First-principles data

wurtzite gallium nitride, fluorine interstitial next to a manganese-on-gallium substitution (F_i–Mn_Ga), charge 0, spin 3/2, about Cs symmetry, nucleus: Ga with 4 N at 1.94 to 1.98 Å, 3.22 Å from the atom with the most spin | DD-PBE0 on HSE06 geometries (remark: the isotropic part lacks core polarization) | gallium-69 contact hyperfine constant: 24.5 MHz | axial hyperfine coupling constant b of ⁶⁹Ga (with A∥ = a + 2b): 1.94 MHz